Computed values

When cation-deficient wurtzite ZnO with 2.08% of cation sites vacant to compensate Al on 4.17% of cation sites (zero stress, single Zn45Al2O48 SQS, lowest-energy unconstrained switching path found, 48 f.u. reversed) is calculated with HSE06 on r2SCAN+rVV10 geometries, the calculated band gap (at the transition state) is 2.58 eV. We ran rev-vdW-DF2 on a layer of atomic H on the ferromagnetic Ni(111) surface (H coverage of 14.7 atoms/nm²) (remark: this method missed its lab check on pure metals) and found that its integral adsorption energy per H atom relative to ½ H2(g), negative if exothermic is -0.54 eV.